Compound	System	Functional	Remark	Result
SiF2I adsorbed on Si/Ti-terminated C54-TiSi2(131) (axes a < b < c)	-	rev-vdW-DF2	-	net Bader charge on the adsorbate -0.75 e; work function change on adsorption (one adsorbate per 1.11 nm²) 0.51 eV; highest harmonic wavenumber of the adsorbate 827 cm-1
TaCl5 adsorption complex on OH-covered amorphous InGaZnO4, with 6.9 OH groups/nm²	molecularly adsorbed at 0.86 per nm²	r2SCAN+rVV10	one small patch, and a learned potential made the glass; the surface is metastable, as it has a lower form; at best metastable, as a reacted form is lower in r2SCAN+rVV10; a bond of the surface opens	net Bader charge on the adsorbate -0.29 e; vacuum level shift on adsorption 1.28 eV
RuCl2(CO)2 adspecies on the Al termination of RuAl(100)	-	rev-vdW-DF2	-	net Bader charge on the adsorbate -3.63 e; work function change on adsorption (one adsorbate per 1.07 nm²) 1.55 eV; highest harmonic wavenumber of the adsorbate 1981 cm-1
thiophene adsorbed on bare anatase TiO2(101)	molecularly adsorbed at 0.86 per nm²	r2SCAN+rVV10	-	net Bader charge on the adsorbate 0.08 e; vacuum level shift on adsorption -0.41 eV
Cu(acac)2 adsorbed on Al-terminated θ-CuAl2(001) precovered with 1.1 acac per nm²	1.83 nm² cell, acac: acetylacetonate	rev-vdW-DF2	it may split as it lands	net Bader charge on the adsorbate -3.67 e; work function change on adsorption -0.37 eV; highest harmonic wavenumber of the adsorbate 3091 cm-1
RuCp2 adsorbed on diamond(100)-(2×1), with one H on each dimer atom	molecularly adsorbed at 0.99 per nm²	r2SCAN+rVV10	-	net Bader charge on the adsorbate -0.01 e; vacuum level shift on adsorption -0.08 eV
adsorbed SOCl2 on a fluorinated monoclinic HfO2 (-111) surface carrying 18.3 F atoms per nm²	molecularly adsorbed at 0.76 per nm²	r2SCAN+rVV10	the surface is metastable, as it has a lower form; a bond of the surface opens	net Bader charge on the adsorbate 0.08 e; vacuum level shift on adsorption -0.74 eV
CHCNCH on Ir(111)	-	rev-vdW-DF2	-	net Bader charge on the adsorbate -0.39 e; work function change on adsorption (one adsorbate per 1.03 nm²) -0.18 eV; highest harmonic wavenumber of the adsorbate 3036 cm-1
ZnEt2 adsorbed on bare wurtzite ZnO(10-10)	molecularly adsorbed at 0.54 per nm²	r2SCAN+rVV10	at best metastable, as a reacted form is lower in r2SCAN+rVV10	net Bader charge on the adsorbate 0.18 e; vacuum level shift on adsorption -0.33 eV
CH2CHCHCH adsorbed on Mo(110)	-	rev-vdW-DF2	-	net Bader charge on the adsorbate -1.37 e; work function change on adsorption (one adsorbate per 1.12 nm²) -0.56 eV; highest harmonic wavenumber of the adsorbate 3042 cm-1
WF6 adsorbed on bare monoclinic ZrO2(-111)	coverage 0.75 per nm², intact	r2SCAN+rVV10	at best metastable, as a reacted form is lower in r2SCAN+rVV10	net Bader charge on the adsorbate -0.41 e; vacuum level shift on adsorption 0.55 eV
CCHCHCCHC adsorbed on CO-precovered Rh(111) with 4.0 CO per nm²	cell cross-section 1.01 nm^2	rev-vdW-DF2	-	net Bader charge on the adsorbate -0.62 e; work function change on adsorption -0.77 eV; highest harmonic wavenumber of the adsorbate 3068 cm-1
Mo(HN(CH3)2)(N(CH3)2)2N adsorbed on Mo/N-terminated β-Mo2N(001)	-	rev-vdW-DF2	-	net Bader charge on the adsorbate -0.63 e; work function change on adsorption (one adsorbate per 1.62 nm²) -1.22 eV; highest harmonic wavenumber of the adsorbate 3364 cm-1
adsorbed CF on clean CoSi2(111) with a Si–Co–Si triple layer as the outermost layer	molecularly adsorbed at 0.91 per nm²	r2SCAN+rVV10	at best metastable, as a reacted form is lower in r2SCAN+rVV10; a bond of the surface opens	net Bader charge on the adsorbate -1.83 e; work function change on adsorption 0.11 eV; magnitude of the adsorbate's Hirshfeld spin moment 0.00 μB
H2O on the bare (0001) facet of hexagonal La2O3	molecularly adsorbed at 0.83 per nm²	r2SCAN+rVV10	-	net Bader charge on the adsorbate -0.03 e; vacuum level shift on adsorption -0.01 eV
atomic N adsorbed on amorphous SiO2 with 4.1 Si-CH3 per nm²	0.69/nm² coverage	r2SCAN+rVV10	one small patch, and a learned potential made the glass; at best metastable, as a reacted form is lower in r2SCAN+rVV10; a bond of the surface opens	net Bader charge on the adsorbate -0.68 e; vacuum level shift on adsorption 0.08 eV; magnitude of the adsorbate's Hirshfeld spin moment 0.66 μB
Al/Sc-terminated Al3Sc(111) surface with adsorbed Al(CH3CH(CH2)CH3)Cl	-	rev-vdW-DF2	-	net Bader charge on the adsorbate -0.41 e; work function change on adsorption (one adsorbate per 1.16 nm²) -0.15 eV; highest harmonic wavenumber of the adsorbate 3004 cm-1
SiHCl on Ru(0001)	-	rev-vdW-DF2	some starts fell apart, so it may be short-lived	net Bader charge on the adsorbate 0.24 e; work function change on adsorption (one adsorbate per 1.02 nm²) 0.02 eV; highest harmonic wavenumber of the adsorbate 1745 cm-1
SiHI2 adspecies on the Si termination of Mo3Si(110)	-	rev-vdW-DF2	some starts fell apart, so it may be short-lived	net Bader charge on the adsorbate -0.29 e; work function change on adsorption (one adsorbate per 1.35 nm²) -0.03 eV; highest harmonic wavenumber of the adsorbate 2056 cm-1
BF3 adsorbed on the hydroxylated (110) surface of rutile SnO2 carrying 4.7 terminal and 4.7 bridging OH per nm²	molecularly adsorbed at 0.78 per nm²	r2SCAN+rVV10	a bond of the surface opens	net Bader charge on the adsorbate -0.07 e; vacuum level shift on adsorption 0.46 eV
HfCl4 adsorbed on a free monolayer of WSe2	coverage 0.66 per nm², intact	r2SCAN+rVV10	-	net Bader charge on the adsorbate -0.02 e; vacuum level shift on adsorption 0.06 eV
atomic N adsorbed on bare cubic TaN(100), distorted	0.65/nm² coverage	r2SCAN+rVV10	the thin slab distorts; the surface is metastable, as it has a lower form; a bond of the surface opens	net Bader charge on the adsorbate -1.12 e; work function change on adsorption 0.79 eV; magnitude of the adsorbate's Hirshfeld spin moment 0.00 μB
CHC adsorbed on Co(0001)	-	rev-vdW-DF2	-	net Bader charge on the adsorbate -0.83 e; work function change on adsorption (one adsorbate per 0.85 nm²) -0.22 eV; highest harmonic wavenumber of the adsorbate 3034 cm-1
TiCp2Cl2 adsorbed on hydroxylated α-Al2O3(0001), with 15.3 bridging OH per nm²	molecularly adsorbed at 0.73 per nm²	r2SCAN+rVV10	-	net Bader charge on the adsorbate -0.01 e; vacuum level shift on adsorption 0.63 eV
PH3 adsorbed on bare GaN(10-10)	coverage 1.01 per nm², intact	r2SCAN+rVV10	-	net Bader charge on the adsorbate 0.16 e; vacuum level shift on adsorption -0.85 eV
Ti(CH3CH(CH3)O)(NH) on N/Ti-terminated TiN(100)	-	rev-vdW-DF2	-	net Bader charge on the adsorbate -0.34 e; work function change on adsorption (one adsorbate per 1.07 nm²) -0.03 eV; highest harmonic wavenumber of the adsorbate 3434 cm-1
aniline adsorbed on bare RuO2(110)	coverage 0.85 per nm², intact	r2SCAN+rVV10	the slab's magnetism is unchecked; the slab's magnetism is probably much exaggerated	net Bader charge on the adsorbate 0.30 e; work function change on adsorption -1.00 eV; magnitude of the adsorbate's Hirshfeld spin moment 0.02 μB
ZrCp adsorbed on Si-terminated ZrSi2(021) (axes c < a < b)	-	rev-vdW-DF2	-	net Bader charge on the adsorbate 0.92 e; work function change on adsorption (one adsorbate per 0.92 nm²) -0.56 eV; highest harmonic wavenumber of the adsorbate 3153 cm-1
PF on Ni-terminated δ-Ni2Si(100), indexed with b < a < c	-	rev-vdW-DF2	-	net Bader charge on the adsorbate -0.18 e; work function change on adsorption (one adsorbate per 1.05 nm²) 0.33 eV; highest harmonic wavenumber of the adsorbate 701 cm-1
iPrOH adsorbed on a free monolayer of MoS2, with one top S in 16 missing	molecularly adsorbed at 0.72 per nm²	r2SCAN+rVV10	-	net Bader charge on the adsorbate -0.01 e; vacuum level shift on adsorption -0.23 eV
CH3CH2CH2C adsorbate on Al-terminated γ-TiAl (110)	-	rev-vdW-DF2	-	net Bader charge on the adsorbate -1.80 e; work function change on adsorption (one adsorbate per 1.37 nm²) -0.28 eV; highest harmonic wavenumber of the adsorbate 3013 cm-1
N* on clean MgO(100)	0.71/nm² coverage	r2SCAN+rVV10	-	net Bader charge on the adsorbate -0.67 e; vacuum level shift on adsorption 0.31 eV; magnitude of the adsorbate's Hirshfeld spin moment 0.73 μB